{"compound": "pyrite-type PtP2", "system": "neutral Li(i) center, 24-atom supercell, Pt-rich conditions", "method": "DFT-PBEsol", "formation energy E_f [eV]": 1.8}
{"compound": "2H-SiC", "space_group": "No. 186", "system": "P(C) center, 1 of 24 replaced", "method": "SCAN", "remark": "doubtful", "net spin magnetisation per cell [μ_B]": 0.407, "maximum local spin moment [μ_B]": 0.006}
{"compound": "HfSnSiGeO8", "space_group": "No. 119", "method": "DFT-PBEsol", "c33 [GPa]": 438.6, "c44 [GPa]": 82.77, "highest phonon frequency at q = 0 for the cell used in the calculation [1/cm]": 968.5, "excess enthalpy over a mechanical mixture of I-4m2 HfSnSi2O8 and I-4m2 HfSnGe2O8 [meV atom⁻¹]": 2.402, "Poisson's ratio (Hill)": 0.314, "longitudinal wave velocity of the polycrystalline aggregate [km/s]": 7.107}
{"compound": "In3Ga3AlBN8", "space_group": "No. 8", "method": "DFT-PBE", "average nearest-neighbor distance around Al (CN = 4) [Å]": 2.008, "average nearest-neighbor distance around B (CN = 4) [Å]": 1.778}
{"compound": "InGaSe2", "space_group": "R3m", "method": "PBE+D3", "hole effective mass (harmonic mean over directions) [m₀]": 0.118}
{"compound": "ordered Sn0.5Si0.5O2(010)", "space_group": "No. 65", "system": "6.5 Å thick layer", "method": "RPBE", "VBM depth below vacuum [eV]": 7.4}
{"compound": "PbSnCl4", "system": "sheet", "method": "DFT-PBEsol", "electron affinity [eV]": 4.5}
{"compound": "monoclinic Ga2S3", "method": "PBE0@PBE", "calculated lowest direct bandgap [eV]": 3.651, "measured": "band gap 3.2 eV"}
{"compound": "Nb2CN(100)", "space_group": "No. 44", "system": "6.0 Å thick layer", "method": "DFT-r2SCAN", "specific surface energy [J/m^2]": 2.8}
{"compound": "InGaSb2", "space_group": "Cm", "system": "neutral Sb vacancy (next to 4 In and 2 Sb), 32-atom cell", "method": "DFT-PBEsol", "average outward displacement of the defect's nearest neighbors [Å]": -0.418, "maximum displacement of a host atom from its unrelaxed position [Å]": 1.408}
{"compound": "WMo3SeTe7", "space_group": "No. 156", "system": "neutral Vac(Te) center (site 7 of 7), periodic cell with 36 atoms", "method": "HSE06@PBE", "calculated largest spacing between adjacent energy levels near the Fermi level [eV]": 0.914, "calculated E_gap (HOMO-LUMO) [eV]": 0.914}
{"compound": "CoNiAl2", "space_group": "No. 4", "method": "DFT-PBEsol", "smallest interatomic separation [Å]": 2.363}
{"compound": "HfSi", "system": "(100) film, ~10 Å thick, outermost Hf replaced by Zr", "method": "DFT-PBEsol", "mean nearest-neighbor separation [Å]": 2.545, "vertical height h between the lowest and highest atoms [Å]": 8.796, "shortest interatomic distance between a substituted site and the remainder of the film [Å]": 2.603}
{"compound": "pre-perovskite PbTiO3", "space_group": "No. 87", "system": "In(Pb) center, 1 of 8 replaced", "method": "PBE0", "remark": "doubtful", "calculated largest spacing between adjacent energy levels near the Fermi level [eV]": 2.179}
{"compound": "SnMgTiTe4", "space_group": "No. 160", "system": "sheet, 2L", "method": "DFT (LDA)", "remark": "doubtful", "work function φ [eV]": 5.1}
{"compound": "K3P(0001)", "space_group": "No. 194", "system": "10.1 Å thick layer", "method": "PET-OMat-S (machine-learned potential)", "specific surface energy [J/m^2]": 0.2}
{"compound": "As2Te3", "space_group": "No. 12", "system": "sheet, 2L", "method": "PBE+D3(BJ)", "mean nearest-neighbor separation [Å]": 2.741, "vertical height h between the lowest and highest atoms [Å]": 13.27, "average interlayer spacing [Å]": 7.050}
{"compound": "ordered Mg0.6Zn0.4O(010)", "space_group": "No. 71", "system": "8.6 Å thick layer", "method": "DFT-HSE06", "calculated Eg [eV]": 3.9}
{"compound": "rhombohedral MoS2", "system": "sheet, 1 monolayer", "method": "DFT-r2SCAN", "calculated lowest direct bandgap [eV]": 1.877}
{"compound": "InBi", "space_group": "No. 129", "method": "DFT (LDA)", "DOS near EF (about ±0.4 eV) [states/eV per atom]": 0.337}
{"compound": "brucite MgH2O2", "system": "sheet, 5L", "method": "r²SCAN+D4", "calculated Eg [eV]": 4.1}
{"compound": "Lu2YN3", "space_group": "Immm", "system": "(010) surface, 4.8 Å film", "method": "DFT-PBEsol", "electron affinity [eV]": 2.3}
{"compound": "SrI2", "space_group": "Pnma", "system": "(100) surface, 6.3 Å film", "method": "HSE06@PBE", "calculated lowest direct bandgap [eV]": 4.912}
{"compound": "Li4PH", "space_group": "I41/a", "system": "(001) surface, 12.1 Å film", "method": "DFT-PBEsol", "VBM depth below vacuum [eV]": 3.4}
{"compound": "L12 Ni3Pd", "method": "MACE-MPA-0 (machine-learned potential)", "ΔEf [eV per atom]": 0.0}
{"compound": "Sc2InGaO6", "space_group": "No. 164", "method": "DFT-HSE06", "calculated Eg [eV]": 3.8}
{"compound": "IrCo3Ni2", "space_group": "P-3m1", "method": "DFT-PBEsol", "volume [Å^3/atom]": 11}
{"compound": "Si2GeC", "space_group": "No. 115", "method": "DFT-PBE", "D_calc [g/cm³]": 3.825, "mean nearest-neighbor separation [Å]": 2.078, "average nearest-neighbor distance around Ge (CN = 4) [Å]": 2.330, "average nearest-neighbor distance around C (CN = 4) [Å]": 1.995}
{"compound": "Pd", "system": "(110) film, ~8 Å thick, outermost Pd replaced by Cu", "method": "optB88-vdW", "work function φ [eV]": 5.0}
{"compound": "W2Ge3", "space_group": "I4/mmm", "system": "neutral W vacancy, 25-atom cell, Ge-rich", "method": "PET-OMAD-S (machine-learned potential)", "formation energy E_f [eV]": 1.5}
{"compound": "ZrTiO4", "space_group": "Pmn21", "system": "(100) surface, 7.8 Å film", "method": "DFT-PBEsol", "specific surface energy [J/m^2]": 0.5}
{"compound": "HfCoNiSi2(010)", "space_group": "No. 12", "system": "3.7 Å thick layer", "method": "DFT-PBEsol", "specific surface energy [J/m^2]": 2.4}